{"formula": "prereaction complex for gas-phase formation of Ti(HCOO)(CH3)Cl2 and HCl from Ti(CH3)Cl3 and HCOOH by protonolysis", "case": "singlet", "xc": "ωB97M-V//ωB97X-D3(BJ)", "remark": "not checked against measurements", "enthalpy at 298 K relative to the separated reactants [kJ/mol]": -41.2}
{"formula": "the reactant complex of the gas-phase protolysis AlF2I + HI → AlFI2 + HF", "case": "singlet", "xc": "PW6B95-D3(BJ)//ωB97X-D3(BJ)", "remark": "not checked against measurements", "enthalpy at 298 K relative to the separated reactants [kJ/mol]": -38.7}
{"formula": "prereaction complex for gas-phase formation of NbCl3F2 and HF from NbCl2F3 and HCl by protonolysis", "case": "singlet", "xc": "r2SCAN-D4//ωB97X-D3(BJ)", "remark": "not checked against measurements", "enthalpy at 298 K relative to the separated reactants [kJ/mol]": -18.8}
{"formula": "reactant complex of the gas-phase protolysis MoO2(acac)2 + HCOOH → MoO2(HCOO)(acac) + Hacac", "case": "singlet; Hacac: acetylacetone (enol), acac: acetylacetonate", "xc": "PW6B95-D3(BJ)//ωB97X-D3(BJ)", "remark": "not checked against measurements", "enthalpy at 298 K relative to the separated reactants [kJ/mol]": -44.6}
{"formula": "reactant complex of the gas-phase abstraction Ru(PhEt)(chd) + F → Ru(cyclo[C(CH2CH2)CHCHCHCHCH])(chd) + HF", "case": "doublet; PhEt: ethylbenzene, chd: 1,3-cyclohexadiene", "xc": "PBE0-D3(BJ)//ωB97X-D3(BJ)", "remark": "not checked against measurements", "enthalpy at 298 K relative to the separated reactants [kJ/mol]": -232.8}
{"formula": "pre-abstraction complex for RhCl3 + GeH3 → RhCl2 + GeH3Cl (gas phase)", "case": "doublet", "xc": "ωB97M-V//ωB97X-D3(BJ)", "remark": "not checked against measurements; a ground state's spin is unsure", "enthalpy at 298 K relative to the separated reactants [kJ/mol]": -236.3}
{"formula": "reactant complex of the gas-phase reaction Ru(cyclo[CHCHCHCHN])(EtCp) + Si(NH2)4 → Ru(cyclo[CHCHCHCHN])(NH2) + Si(NH2)3(cyclo[C(CH2CH3)CHCHCHCH])", "case": "singlet; second reactant: a molecular model of an amino group; surface modeled: silicon nitride", "xc": "ωB97M-V//ωB97X-D3(BJ)", "remark": "not checked against measurements", "enthalpy at 298 K relative to the separated reactants [kJ/mol]": -27.2}
{"formula": "prereaction complex for gas-phase formation of Ta(CH3O)3I2 and HI from Ta(CH3O)2I3 and CH3OH by protonolysis", "case": "singlet", "xc": "PW6B95-D3(BJ)//ωB97X-D3(BJ)", "remark": "not checked against measurements", "enthalpy at 298 K relative to the separated reactants [kJ/mol]": -71.7}
{"formula": "the product complex of the gas-phase abstraction Ru(CH2CHCHCH2)(PhEt) + O → Ru(cyclo[C(CHCH3)CHCHCHCHCH])(CH2CHCHCH2) + OH", "case": "triplet; PhEt: ethylbenzene", "xc": "r2SCAN-D4//ωB97X-D3(BJ)", "remark": "not checked against measurements", "enthalpy at 298 K relative to the separated reactants [kJ/mol]": -290.7}
{"formula": "reaction intermediate of GaH(CH3)2 + BH3 → GaH2(CH3) + BH2CH3 (ligand exchange, gas phase)", "case": "singlet, with both the old and the new bonds", "xc": "PW6B95-D3(BJ)//ωB97X-D3(BJ)", "remark": "not checked against measurements", "enthalpy at 298 K relative to the separated reactants [kJ/mol]": -116.0}
{"formula": "reactant complex of the gas-phase oxygen transfer MoCp(CO)(NO) + N2O → MoOCp(CO)(NO) + N2", "case": "singlet", "xc": "PW6B95-D3(BJ)//ωB97X-D3(BJ) (ωB97X-V for some structures)", "remark": "not checked against measurements", "enthalpy at 298 K relative to the separated reactants [kJ/mol]": -104.7}
{"formula": "the product complex of the gas-phase ligand exchange Ti(CH3)2I2 + Al(CH3)3 → Ti(CH3)3I + Al(CH3)2I", "case": "singlet", "xc": "PW6B95-D3(BJ)//ωB97X-D3(BJ)", "remark": "not checked against measurements", "enthalpy at 298 K relative to the separated reactants [kJ/mol]": -47.5}
{"formula": "the reactant complex of the gas-phase reaction Ru(cyclo[CHCHCHCHN])(EtCp) + Si(OH)3(Si(OH)3) → Ru(Si(OH)3)(EtCp) + Si(OH)3(cyclo[NCHCHCHCH])", "case": "singlet; second reactant: a molecular model of an oxygen vacancy, which is an Si-Si bond; surface modeled: silica", "xc": "PW6B95-D3(BJ)//ωB97X-D3(BJ)", "remark": "not checked against measurements", "enthalpy at 298 K relative to the separated reactants [kJ/mol]": -53.9}
{"formula": "the reactant complex of the gas-phase abstraction Co(Me-amd)2 + CH3 → Co(CH3NC(CH3)NCH2)(Me-amd) + CH4", "case": "triplet; Me-amd: N,N'-dimethylacetamidinate", "xc": "PW6B95-D3(BJ)//ωB97X-D3(BJ)", "remark": "not checked against measurements", "enthalpy at 298 K relative to the separated reactants [kJ/mol]": -72.8}
{"formula": "entrance-channel complex of the gas-phase MoF5 + SiH2Cl2 → Mo(SiHCl2)F4 + HF silylation", "case": "doublet", "xc": "PW6B95-D3(BJ)//ωB97X-D3(BJ)", "remark": "not checked against measurements", "enthalpy at 298 K relative to the separated reactants [kJ/mol]": -31.6}
{"formula": "prereaction complex for gas-phase formation of In(OH)3 and HF from In(OH)2F and H2O by protonolysis", "case": "singlet", "xc": "PBE0-D3(BJ)//ωB97X-D3(BJ)", "remark": "not checked against measurements", "enthalpy at 298 K relative to the separated reactants [kJ/mol]": -71.7}
{"formula": "the reactant complex of the gas-phase ligand exchange ScHCl2 + BH3 → ScH2Cl + BH2Cl", "case": "singlet", "xc": "ωB97M-V//ωB97X-D3(BJ)", "remark": "not checked against measurements", "enthalpy at 298 K relative to the separated reactants [kJ/mol]": -230.6}
{"formula": "the product complex of the gas-phase ligand exchange SiH2(CH3)(N(CH3)2) + Al(CH3)3 → SiH(CH3)2(N(CH3)2) + AlH(CH3)2", "case": "singlet", "xc": "r2SCAN-D4//ωB97X-D3(BJ)", "remark": "not checked against measurements", "enthalpy at 298 K relative to the separated reactants [kJ/mol]": -111.7}
{"formula": "the product complex of the gas-phase ligand exchange AlF3 + SiCl(CH3)3 → AlClF2 + SiF(CH3)3", "case": "singlet", "xc": "PBE0-D3(BJ)//ωB97X-D3(BJ)", "remark": "not checked against measurements", "enthalpy at 298 K relative to the separated reactants [kJ/mol]": -117.1}
{"formula": "an intermediate of the gas-phase ligand exchange Ti(CH3)2Cp2 + AlH3 → TiH(CH3)2Cp + AlH2Cp", "case": "singlet, with both the old and the new bonds", "xc": "PBE0-D3(BJ)//ωB97X-D3(BJ)", "remark": "not checked against measurements", "enthalpy at 298 K relative to the separated reactants [kJ/mol]": -17.5}
{"formula": "product complex of the gas-phase protolysis Cu(P(CH3)3)Cp + HI → Cu(P(CH3)3)I + CpH", "case": "singlet", "xc": "PW6B95-D3(BJ)//ωB97X-D3(BJ)", "remark": "not checked against measurements", "enthalpy at 298 K relative to the separated reactants [kJ/mol]": -117.5}
{"formula": "prereaction complex for gas-phase formation of W(NH2)2Cl4 and HCl from W(NH2)Cl5 and NH3 by protonolysis", "case": "singlet", "xc": "PW6B95-D3(BJ)//ωB97X-D3(BJ)", "remark": "not checked against measurements", "enthalpy at 298 K relative to the separated reactants [kJ/mol]": -52.3}
{"formula": "product complex of the gas-phase protolysis TaH2Cp2Cl + HCl → TaHCp2Cl2 + H2", "case": "singlet", "xc": "ωB97M-V//ωB97X-D3(BJ)", "remark": "not checked against measurements", "enthalpy at 298 K relative to the separated reactants [kJ/mol]": -77.0}
{"formula": "the reactant complex of the gas-phase abstraction Ta((CH3)3CN)(N(CH3)2)3 + OH → Ta(CH3C(CH2)(CH3)N)(N(CH3)2)3 + H2O", "case": "doublet", "xc": "r2SCAN-D4//ωB97X-D3(BJ)", "remark": "not checked against measurements", "enthalpy at 298 K relative to the separated reactants [kJ/mol]": -235.2}
{"formula": "the product complex of the gas-phase ligand exchange GaF3 + In(CH3)3 → Ga(CH3)F2 + In(CH3)2F", "case": "singlet", "xc": "PW6B95-D3(BJ)//ωB97X-D3(BJ)", "remark": "not checked against measurements", "enthalpy at 298 K relative to the separated reactants [kJ/mol]": -255.6}
{"formula": "prereaction complex for gas-phase formation of SiCl(CH3)(OH)2 and CH4 from SiCl(CH3)2(OH) and H2O by protonolysis", "case": "singlet", "xc": "PW6B95-D3(BJ)//ωB97X-D3(BJ)", "remark": "not checked against measurements", "enthalpy at 298 K relative to the separated reactants [kJ/mol]": -25.3}
{"formula": "product complex for the gas-phase ligand-exchange reaction HfI4 + In(CH3)3 → Hf(CH3)I3 + In(CH3)2I", "case": "singlet", "xc": "PBE0-D3(BJ)//ωB97X-D3(BJ)", "remark": "not checked against measurements", "enthalpy at 298 K relative to the separated reactants [kJ/mol]": -82.9}
{"formula": "reactant complex of the gas-phase protolysis Ru(Me-amd)2(CO)2 + (CH3)3CNH2 → Ru((CH3)3CNH)(Me-amd)(CO)2 + HMe-amd", "case": "singlet; HMe-amd: N,N'-dimethylacetamidine, Me-amd: N,N'-dimethylacetamidinate", "xc": "r2SCAN-D4//ωB97X-D3(BJ)", "remark": "not checked against measurements", "enthalpy at 298 K relative to the separated reactants [kJ/mol]": -33.8}
{"formula": "product complex for the gas-phase ligand-exchange reaction TiHBr3 + SiH4 → TiH2Br2 + SiH3Br", "case": "singlet", "xc": "PBE0-D3(BJ)//ωB97X-D3(BJ)", "remark": "not checked against measurements", "enthalpy at 298 K relative to the separated reactants [kJ/mol]": 70.6}
{"formula": "the product complex of the gas-phase ligand exchange ZrF4 + TiCl4 → ZrClF3 + TiCl3F", "case": "singlet", "xc": "r2SCAN-D4//ωB97X-D3(BJ)", "remark": "not checked against measurements", "enthalpy at 298 K relative to the separated reactants [kJ/mol]": -53.2}
{"formula": "reactant complex of the gas-phase protolysis Pt(CH3)(cod)(OH) + H2O → Pt(cod)(OH)2 + CH4", "case": "singlet; cod: 1,5-cyclooctadiene", "xc": "PW6B95-D3(BJ)//ωB97X-D3(BJ)", "remark": "not checked against measurements", "enthalpy at 298 K relative to the separated reactants [kJ/mol]": -37.6}
{"formula": "the product complex of the gas-phase silylation RhCl3 + SiH2Cl2 → Rh(SiHCl2)Cl2 + HCl", "case": "singlet", "xc": "r2SCAN-D4//ωB97X-D3(BJ)", "remark": "not checked against measurements; a ground state's spin is unsure", "enthalpy at 298 K relative to the separated reactants [kJ/mol]": -154.4}